crystal; symmetry; system; theory; remark; defect formation enthalpy ΔHf [eV]
BaLaNO; Pmc2_1, orthorhombic; neutral missing nitrogen atom (v_N), relative to the pure elements, supercell of 32 atoms; SevenNet-l3i5 (machine-learned potential); doubtful: it relaxed to a cell whose proportions differ from the given one's by over 8%; 2.0